Computed values

## monoclinic Ca3RhC4 (space group C2/m, monoclinic)
r2SCAN meta-GGA results
average interband ε2 from 800 to 2500 nm: 7.5
mean absorption cross section per unit volume of a small sphere in water at wavelengths from 700 to 1350 nm: 10.03 μm² per μm³
mean absorption cross section per unit volume of a small sphere in water at wavelengths from 400 to 700 nm: 14.7 μm² per μm³

## orthorhombic Ba3Nb16O23 (space group Cmmm, orthorhombic)
r2SCAN meta-GGA results
average interband ε2 from 800 to 2500 nm: 14.8
mean absorption cross section per unit volume of a small sphere in water at wavelengths from 700 to 1350 nm: 6.5 μm² per μm³
mean absorption cross section per unit volume of a small sphere in water at wavelengths from 400 to 700 nm: 18.1 μm² per μm³

## hexagonal YRh2Zn3 (space group P6/mmm, hexagonal)
r2SCAN meta-GGA results
average interband ε2 from 800 to 2500 nm: 36.9
mean absorption cross section per unit volume of a small sphere in water at wavelengths from 700 to 1350 nm: 5.7 μm² per μm³
mean absorption cross section per unit volume of a small sphere in water at wavelengths from 400 to 700 nm: 17.5 μm² per μm³

## orthorhombic La2CoSn4 (space group Amm2, orthorhombic)
r2SCAN meta-GGA results
average interband ε2 from 800 to 2500 nm: 31.5
mean absorption cross section per unit volume of a small sphere in water at wavelengths from 700 to 1350 nm: 4.8 μm² per μm³
mean absorption cross section per unit volume of a small sphere in water at wavelengths from 400 to 700 nm: 14.5 μm² per μm³